Calculated properties

HSE predicts that an O monovacancy near the interface of ZnO(112̄0) capped with amorphous Al₂O₃ (2.4 Å into the ZnO from interface 2, site bonded to 4 Zn) (remark: one site in one model; a metastable level; not converged with the cell's size; this method missed its lab check) has a (+2/+1) charge transition level above the VBM of ZnO of 2.16 eV, a trap level (+2/+1) below EC of ZnO of 0.37 eV, a (+2/+1) charge transition level above the a-Al₂O₃ VBM of 2.75 eV, a separation between the amorphous Al₂O₃ conduction-band edge and the +2/+1 trap level, EC − Et of 2.69 eV, a (+1/0) charge transition level above the VBM of ZnO of 1.78 eV and a trap level (+1/0) below EC of ZnO of 0.74 eV.